Within HSE06, as a correction to r2SCAN+rVV10, the orthorhombic SnCdLi2S4(110) surface (C222_1) is found to have an ionization energy of the lowest-energy surface (HSE06) of 7.18 eV and a HSE06 electron affinity of 4.00 eV.

Within r²SCAN, the monoclinic Ta4CN3(010) surface (C2) is found to have a specific surface energy of 3.1 J/m2.

Within r²SCAN, the monoclinic ScBO3(010) surface (C2/c) is found to have an IP of 7.1 eV.

hexagonal Ru3Th (P6_3/mmc) was studied in r²SCAN (remark: the magnetic order is undecided), where its net magnetic moment μ equals 0.1 μ_B/atom.

Within RPBE, the (10-10) surface of EuCo5 (P6/mmm) is found to have an Ead of N using RPBE of -0.69 eV.

Within r²SCAN, the tetragonal Au3Co2Nb3(001) surface (P4mm) (remark: on the first side of (001), next to Au) is found to have a r2SCAN H2O* dissociation barrier of 1.43 eV, a r2SCAN H2O(g) dissociative chemisorption barrier of 1.16 eV, a r²SCAN co-adsorption energy of adjacent H2O fragments of 0.51 eV and a r2SCAN saddle-point energy for H2O dissociation of 1.16 eV.

orthorhombic Pd2Nb (Immm) was studied in r²SCAN, where its average formation energy E_f for a vacancy set equals 2.02 eV.

Within r²SCAN, the orthorhombic Al2TeO6(011) surface (Pnma) is found to have an IP of 8.2 eV.

Within r²SCAN, Li2TaNbO4 (P-6m2) is found to have a mass per unit volume of 7.69 g/cc, an energy relative to the most stable decomposition products of 0 meV/atom and an atomization energy per atom of 6.19 eV per atom.

Within r²SCAN, tetragonal AlGeSbO6 (P4_2nm) is found to have a r2SCAN electronic dielectric constant of 3.79.

Within HSE, rhombohedral MgCaS2 (R-3m) is found to have a computed smallest direct band-gap energy Eg,dir of 4.68 eV.

rhombohedral TaTiC2 (R-3m) was studied in r²SCAN, where its mass per unit volume equals 9.86 g/cc, its energy relative to the most stable decomposition products equals 10 meV/atom, its atomization energy per atom equals 7.86 eV per atom and its density of states at the Fermi level equals 0.28 per eV per atom.

Within HSEsol, hexagonal Al2CaAs2 (P6_3/mmc) is found to have a computed E_gap of 0.7 eV.

Within a learned potential, harmonic, on a structure that the potential relaxed and DFT didn't, cubic Hf26B (Im-3m) is found to have a lowest Γ-point optical phonon frequency from a machine-learned potential (negative if imaginary) of -90 cm^-1, an ω_max(Γ) (MLIP, no LO-TO splitting) of 323 cm^-1, a lowest cell-doubling zone-boundary phonon frequency (MLIP, imaginary modes shown as negative) of -80 cm^-1, a MLIP minimum phonon frequency ω_min (negative if imaginary, otherwise 0) of -90 cm^-1 and a maximum phonon frequency (machine-learning potential) of 324 cm^-1.

Within r2SCAN+U+rVV10, Na4Fe5O10 (P-1) (remark: the magnetic order is undecided) is found to have a net magnetic moment μ of 0.0 μ_B/atom.

hexagonal NbCsTe3 (P6_3/mmc) was studied in r2SCAN+rVV10, harmonic, where its lowest zone-center optical phonon frequency from r2SCAN (imaginary modes shown as negative) equals -104 cm^-1, its max. phonon frequency at q = 0 (r2SCAN, without NAC) equals 224 cm^-1, its min. cell-doubling phonon freq. (r2SCAN, imaginary as negative) equals -101 cm^-1, its wavenumber of the largest imaginary mode at the r²SCAN level (written as negative, 0 if absent) equals -104 cm^-1 and its highest frequency in the r²SCAN phonon dispersion equals 224 cm^-1.

Within r²SCAN, rhombohedral V3TiAl2O8 (R-3m) is found to have a mass per unit volume of 4.49 g/cc, an energy relative to the most stable decomposition products of 7 meV/atom, an atomization energy per atom of 6.37 eV per atom and a density of states at the Fermi level of 0.22 per eV per atom.

tetragonal SnThYBaNS (P4/nmm) was studied in r2SCAN+rVV10, where its net magnetic moment μ equals 0.0 μ_B/atom.

Within r²SCAN, trigonal Ga2Ge2AsTe (P-3m1) is found to have an E_form of -0.3 eV per atom.

Sr5Al2Sb6 (Pbam) was studied in r2SCAN+rVV10, where its mass per unit volume equals 4.80 g/cc, its energy relative to the most stable decomposition products equals -9 meV/atom and its atomization energy per atom equals 3.61 eV per atom. Experimentally, Sr5Al2Sb6 (orthorhombic, Pnma) has a density of 4.83 g/cm³ (X-ray density).

Within r2SCAN+U, triclinic MoCuCa2O6 (P-1) is found to have a mass per unit volume of 4.81 g/cc.

monoclinic Ti4ZrScZn12O7N11 (Pc) was studied in HSE, where its computed smallest direct band-gap energy Eg,dir equals 3.65 eV, its mass per unit volume equals 5.18 g/cc and its energy relative to the most stable decomposition products equals 48 meV/atom.

monoclinic Al17Zn6LiTe32 (P2) was studied in the study of doping limits (r2SCAN, against HSE06's band edges), where its n-type doping limit below the conduction band minimum equals 0.80 eV, its lowest Fermi level attainable by p-type doping, referenced to the VBM equals 0.83 eV and its min(n-type doping limit below CBM, p-type doping limit above VBM) equals 0.80 eV.

monoclinic MgSrTe2 (P2/m) was studied in r2SCAN+rVV10, where its computed E_gap equals 2.2 eV.

Within HSE, monoclinic Au14GdNaSe16 (C2/m) is found to have a computed E_gap of 0.4 eV.

triclinic SnAl4O8 (P-1) was studied in r²SCAN, where its net magnetic moment μ equals 0.0 μ_B/atom.

orthorhombic Hf8HgGa2C4Bi4 (Pmm2) was studied in r2SCAN+rVV10, where its surface energy weighted by Wulff facet area fractions equals 0.42 J/m2, its surface area fraction of the dominant form on the equilibrium crystal shape equals 80 %, its degree of flatness of the equilibrium particle shape equals 7.45, its elongation of the equilibrium crystal habit equals 1, its equilibrium morphology sphericity equals 0.51 and its ΔEf (5 nm particle) equals -0.552 eV per atom.

Within r²SCAN, MnAl (P4/nmm) is found to have a G-modulus of 48 GPa and a Young's modulus of 120 GPa.

Ni2Al2O2(AsO3)(AsO4) (P-1) was studied in r2SCAN+U, where its mean atomic volume equals 11 Å³/atom.

tetragonal SiTe2 (I4_1/a) was studied in r2SCAN+rVV10, where its net magnetic moment μ equals 0.0 μ_B/atom.

Within r²SCAN, hexagonal MoTi5Sb3 (P6_3/mcm) is found to have a G-modulus of 27 GPa and a Young's modulus of 75 GPa.

tetragonal GaFePd2 (I4/mmm) was studied in r²SCAN, where its bulk modulus K equals 171 GPa.